Simulation summary

compound & space group & method & remark & formation energy per atom [eV/atom] \\
\hline
Ba2BiSb3S8 & Cm & PBEsol+D3 & doubtful: it includes the strain energy of another functional's geometry & -0.9 \\
AgIn$_{2}$Sb & Amm2, No. 38 & r2SCAN & - & 0.0 \\
Os$_{2}$SnZr & Fm$\bar{3}$m, No. 225 & PET-OMat-S (machine-learned potential) & - & -0.2 \\
TiMoFe & Imma & SevenNet-0 (machine-learned potential) & - & -0.2 \\
CrPt$_{7}$ & Fm$\bar{3}$m, No. 225 & LAK & doubtful: it includes the strain energy of another functional's geometry & 0.1 \\
MgSnSeTe & P63mc & vdW-DF & doubtful: it includes the strain energy of another functional's geometry & -0.7 \\
Ca$_{2}$Te$_{3}$Zn & Immm, No. 71 & PET-OMAD-S (machine-learned potential) & - & -1.1 \\
ClCoS & C2/m, No. 12 & r²SCAN+rVV10 & - & -0.8 \\